First-principles data

bare GaAs(110), etch step (*As)2(*AsH)GaCl → the surface without it + GaCl(g) (GaCl leaving; once the site has reacted with 1 HCl), 1.35 nm² cell / HSE06-D3(BJ)//r²SCAN+rVV10 (remark: not checked against measurements; a spin crossing wasn't calculated; a structure isn't fully relaxed; it's only for a move to another site; its electronic state is in doubt; the saddle may be that of another motion) / activation energy 2.86 eV / reverse barrier from the adsorbed products 1.05 eV
α-cristobalite SiO2(101) with 4.9 single silanols per nm², reaction O-Zr(NEtMe)3* + H2S → O-Zr(NEtMe)2(SH)* + HNEtMe (co-reactant's ligand exchange; following O-H* + Zr(NEtMe)4 → O-Zr(NEtMe)3* + HNEtMe; the grafted Zr is bonded to one O and one OH of the surface), 1.63 nm² cell / r²SCAN+rVV10 (remark: this method missed its lab check on barriers) / activation energy (from an intermediate) 0.47 eV / energy of the activated complex with the isolated reactants taken as zero -0.16 eV / E_a,rev from an intermediate 1.23 eV / overall activation energy (maximum energy increase from any state to any later state, including desorption) 1.17 eV
β-Si3N4(0001) with surface group densities of 6.0 nm⁻² for NH2 and 6.0 nm⁻² for NH, etch step (*N)SnF3 + HCl(g) → *NH + SnClF3(g) (HCl breaking the last Sn-N back bond; once the site has reacted with 2 HF; Sn in place of the reacting Si atom; the site also has a dative bond to *NH; the site also has a dative bond to *NH2), A_cell = 1.50 nm² / HSE06-D3(BJ)//r²SCAN+rVV10 with a ωB97M-V cluster correction (remark: r2SCAN+rVV10 missed its lab check on barriers; a higher saddle may lie on the way; a proton is already shared or passed in the adsorbed state; the saddle covers only a later part of the step) / forward barrier from the adsorbed state 1.32 eV
OH-terminated amorphous Ta2O5 (4.7 OH/nm²), reaction O-H* + TaCl5 → O-TaCl4* + HCl (first ligand exchange), in-plane supercell area 1.27 nm² / HSE06-D3(BJ)//r²SCAN+rVV10 (remark: r2SCAN+rVV10 missed its lab check on barriers; one patch of a glass that a learned potential made; other bonds change too) / energy barrier from a local minimum to a saddle point, largest along the path 0.55 eV
hydroxylated anatase TiO2(001), with 4.7 terminal OH per nm², reaction O-H* + SiH2Cl2 → O-SiH2Cl* + HCl (first ligand exchange), 1.28 nm² cell / HSE06-D3(BJ)//r²SCAN+rVV10 (remark: r2SCAN+rVV10 missed its lab check on barriers; a more strongly bound state lies off this path; other bonds change too; the saddle covers only part of the step) / E_a (relative to the adsorbed state) 0.46 eV
pristine Ta(110) surface, etch step SF6(g) → F (on 2 Ta) + 4 F (each on 3 Ta) + SF (on 4 Ta) (SF6 breaking its S-F bond), 1.23 nm² slab cell / rev-vdW-DF2//r²SCAN+rVV10 (remark: not checked against measurements) / activation energy E_a, referenced to the adsorbed state 0.02 eV / relative energy of the transition state, with the separated reactants as zero -0.16 eV / E_a,rev 15.06 eV / overall activation barrier (maximum energy increase from any state to a subsequent one) 0.02 eV
Ge(111) surface with each topmost Ge atom bonded to one H atom, etch step (*Ge)GeH(OH)2 → *GeH + Ge(OH)2(g) (Ge(OH)2 leaving), A_cell = 1.25 nm² / HSE06-D3(BJ)//r²SCAN+rVV10 with a ωB97M-V cluster correction (remark: r2SCAN+rVV10 missed its lab check on barriers) / activation energy 2.05 eV / reverse barrier from the adsorbed products 1.49 eV
surface site with coordination number 5 on α-AlF3(01-12), ligand transfer F* + AlCl(CH3)2 → Cl* + AlF(CH3)2, which hands Cl to a top Al atom (originally bonded to 5 F), 1.92 nm² slab cell / ωB97M-V//r²SCAN+rVV10 (remark: r2SCAN+rVV10 missed its lab check on barriers; a lower path may exist; no saddle was found; the ligand ends on another atom) / activation energy E_a, referenced to the adsorbed state 2.27 eV
Si(001)-(2×1):H surface with SB steps of the nonrebonded type, bare only at the reaction site, reaction BH2* + H* → BH* + H2(g) (elimination from an adsorbed fragment; the group's H leaves with the other site's H) at two neighbouring atoms of a step's edge (Si-BH2 and Si-H), in-plane supercell area 4.73 nm² / RPBE//r²SCAN+rVV10 (remark: not checked against measurements; a spin crossing wasn't calculated) / activation energy 2.45 eV
chlorinated α-Al2O3(0001) (terminal Cl: 5.1 nm⁻², bridging OH: 5.1 nm⁻²), etch step *AlCl + HF(g) → *AlCl-F + H (on 1 O) (HF splitting its H-F bond), A_cell = 1.37 nm² / r²SCAN+rVV10 (remark: not checked against measurements; the saddle may be that of another motion) / forward barrier from the adsorbed state 0.27 eV / transition-state energy minus the sum of the isolated reactant energies -0.26 eV / activation energy of the reverse reaction 0.21 eV
clean IrO2(110) slab, etch step *OH + *OH → *O + H2O(g) (H2O forming from OH and a neighbouring OH; once the site has reacted with 2 HBr), 1.20 nm² slab cell / RPBE//r²SCAN+rVV10 (remark: not checked against measurements; the initial surface may have a lower form) / activation energy 2.34 eV / reverse barrier from the adsorbed products 0.97 eV
fluorinated wurtzite ZnO(10-10), with 11.9 F per nm², etch step HF(g) → F (on 3 Zn) + H (on 1 O), with the surface's O-Zn parted (HF splitting its H-F bond, starting over Zn and O), 1.34 nm² cell / RPBE//r²SCAN+rVV10 (remark: not checked against measurements; a higher saddle may lie on the way; a lower path may exist; the saddle covers only a later part of the step; the surface is metastable, as it has a lower form) / activation energy E_a referenced to the path's starting point 0.09 eV / transition-state energy minus the sum of the isolated reactant energies -0.32 eV / overall reaction barrier, taken as the greatest climb from any state to one after it 0.29 eV
HfSiO4 with an amorphous structure, reaction Hf-O + H2S → Hf-SH + H-O of one molecule with one Hf-O bond, for the bond with the lowest-energy transition state found / PBE0-D3(BJ) on r²SCAN+rVV10 geometries (remark: barely checked against measurements; a learned potential made the glass; probably about 0.2 eV too low, to judge by coupled cluster on molecules; the search is unsure in glasses with a metal; the attacked bond doesn't fully break; a higher saddle may lie on the way) / activation barrier ΔE‡ referenced to the molecule's most stable precursor state at the bond 0.74 eV
H/AlN(0001), with the reaction site excluded from the H coverage, reaction OH* + H* → H2O(g) (recombinative desorption) at two neighbouring top atoms (Al-OH and Al-H), 3/4 ML H, 1.00 nm² supercell / rev-vdW-DF2//r²SCAN+rVV10 (remark: r2SCAN+rVV10 missed its lab check on barriers; a higher saddle may lie on the way) / activation energy 2.09 eV / reverse barrier from the adsorbed products 0.03 eV / overall activation energy, largest rise from any state to a later one, with desorption included 3.72 eV
ZrO2(-111) (monoclinic phase, bare surface), ligand transfer O* + SiF4 → O-SiF3* + F*, which hands F to a top Zr atom (originally bonded to 6 O), 1.33 nm² slab cell / ωB97M-V//r²SCAN+rVV10 (remark: not checked against measurements; a higher saddle may lie on the way; the saddle covers only a later part of the step) / activation energy E_a, referenced to the adsorbed state 0.12 eV / relative energy of the transition state, with the separated reactants as zero -1.96 eV
bare Si0.5Ge0.5(100), with buckled dimers (p(2×2)), etch step CH3F(g) → CH3 (on 1 Ge) + F (on 1 Si) (CH3F breaking its C-F bond), 1.22 nm² cell / RPBE//r²SCAN+rVV10 (remark: not checked against measurements; one random arrangement of the alloy) / forward barrier from the adsorbed state 0.36 eV / transition-state energy minus the sum of the isolated reactant energies 0.53 eV / activation energy of the reverse reaction 2.93 eV / overall reaction barrier, taken as the greatest climb from any state to one after it 0.53 eV
H/InN(0001), with the reaction site excluded from the H coverage, reaction B(C2H5)3(g) + NH2* → NH(B(C2H5)2)* + C2H6(g) (exchange with a surface group; the two bonds swap partners) at a surface In atom, 75% H coverage of the top-layer atoms, H bonded to a neighbouring In, lateral cell area 1.30 nm² / r²SCAN+rVV10 (remark: not checked against measurements; the surface rearranged as it relaxed) / transition-state energy relative to an intermediate 1.38 eV / ΔE‡ measured from the infinitely separated reactants -0.37 eV / reverse barrier from the adsorbed products 0.88 eV
otherwise clean InAs(110), reaction H2(g) + CH3* → H* + CH4(g) (exchange with a surface group; the molecule's H atom bonds to the surface group's C atom, and the rest of the molecule stays on the surface) at a surface In atom, a neighbouring As bears H, 1.57 nm² cell / RPBE//r²SCAN+rVV10 (remark: not checked against measurements) / E_a (relative to the adsorbed state) 1.38 eV / ΔE‡ measured from the infinitely separated reactants 1.44 eV / reverse barrier from the adsorbed products 1.60 eV / overall activation energy, largest rise from any state to a later one, with desorption included 1.44 eV
clean (110) surface of GaP, reaction Te(C2H5)2(g) → TeC2H5* + C2H5* (dissociative adsorption; TeC2H5 goes to the Ga atom and C2H5 to the P atom) at two bonded surface atoms (bare Ga and bare P), A_cell = 1.25 nm² / RPBE//r²SCAN+rVV10 (remark: r2SCAN+rVV10 missed its lab check on barriers) / forward barrier from the adsorbed state 1.74 eV / energy of the activated complex with the isolated reactants taken as zero 1.37 eV / reverse barrier height 1.94 eV
zinc-blende-structure ZnS(110), clean, etch step CCl4(g) → CCl3 (near the surface, with no covalent bond to it) + Cl (on 1 Zn), where the CCl3 is held as a cation (CCl4 breaking its C-Cl bond), 1.22 nm² slab cell / r²SCAN+rVV10 (remark: not checked against measurements; the saddle may be that of another motion) / activation energy E_a, referenced to the adsorbed state 0.98 eV / relative energy of the transition state, with the separated reactants as zero 0.47 eV / E_a,rev 0.05 eV / overall activation barrier (maximum energy increase from any state to a subsequent one) 0.98 eV
hydroxylated hexagonal La2O3(0001), with 10.0 OH per nm², reaction O-H* + AlEt3 → O-AlEt2* + C2H6 (first ligand exchange), 1.20 nm² cell / rev-vdW-DF2//r²SCAN+rVV10 (remark: r2SCAN+rVV10 missed its lab check on barriers) / E_a (relative to the adsorbed state) 0.59 eV / ΔE‡ measured from the infinitely separated reactants -1.53 eV / reverse barrier from the adsorbed products 1.91 eV
otherwise hydrogen-covered germanium (001)-(2×1) surface, reaction Ge2H6(g) → GeH3* + GeH3* (dissociative adsorption; GeH3 goes to the Ge atom and GeH3 to the P atom) at the two atoms of one dimer (bare Ge and bare P), in-plane supercell area 2.56 nm² / RPBE//r²SCAN+rVV10 (remark: r2SCAN+rVV10 missed its lab check on barriers) / E_a (relative to the adsorbed state) 0.75 eV / ΔE‡ measured from the infinitely separated reactants 1.00 eV / reverse reaction barrier 0.93 eV / effective energy barrier (largest climb from any state to any later state on the path) 1.00 eV
otherwise hydrogen-covered germanium (001)-(2×1) surface, reaction Br* + H* → HBr(g) (recombinative desorption) at the two atoms of one dimer (Ge-Br and Sn-H), in-plane supercell area 2.56 nm² / r²SCAN+rVV10 (remark: this method missed its lab check on barriers; no saddle was found) / activation energy 1.92 eV
amorphous Si2N2O with NH2, OH and NH surface densities of 1.7, 3.4 and 3.4 nm⁻², respectively, etch step (*N)(*O)2Si(NH2) + H2O(g) → (*O)2Si(NH2)(OH) + *NH (H2O breaking the Si-N back bond), Si site, starting coordination 2 O (1.63, 1.64 Å) + 2 N (1.71, 1.72 Å), rupture of the 1.72 Å bond, lateral cell area 1.18 nm² / r²SCAN+rVV10 (remark: this method missed its lab check on barriers; a higher saddle may lie on the way; its edge-sharing tetrahedra may be unusually reactive; one patch of a glass that a learned potential made; one site of one small amorphous model; the surface is metastable, as it has a lower form) / forward barrier from the adsorbed state 1.60 eV / transition-state energy minus the sum of the isolated reactant energies 0.68 eV / activation energy of the reverse reaction 0.71 eV